Task: estimate the HSE06 on r²SCAN geometries result for an O atom (bonded to 2 In, 1 Ga and 1 Zn; 2.47 Å from the defect) at interstitial H (charge -1; as H on metal; nearest metals Ga at 1.8 Å, In at 2.0 Å, Ga at 2.9 Å, In at 2.9 Å and In at 3.0 Å) in amorphous InGaZnO4 (remark: such values missed their lab check; a learned potential made the glass; usually not the lowest form at this charge).
Answer: ¹⁷O C_Q -3.48 MHz